compound & symmetry & functional & remark & top zone-centre optical mode [1/cm] \\
\hline
triclinic C$_2$BrNO & P$\bar{1}$, no. 2 & r2SCAN+D3(BJ) & without LO-TO splitting & 2292 \\